According to r2SCAN meta-GGA, a nitrogen–niobium defect pair (N<sub>O</sub>–Nb<sub>Zr</sub>) in baddeleyite (zirconia) (remark: N_O–Nb_Zr(+6) may not be converged) has a binding energy (positive if they attract) (N_O(+5) + Nb_Zr(+1) → N_O–Nb_Zr(+6)) of -0.53 eV.

At the HSE06 hybrid DFT level, a scandium–titanium defect pair (Sc<sub>Hf</sub>–Ti<sub>Hf</sub>) in hafnium oxide (HfO<sub>2</sub>) (Pca2<sub>1</sub>, orthorhombic) (remark: some electrons of Sc_Hf–Ti_Hf(-6) may be the host's own; Sc_Hf–Ti_Hf(-6) may not be converged) shows a binding energy (positive if they attract) (Fermi level at the conduction band's bottom) of -0.15 eV.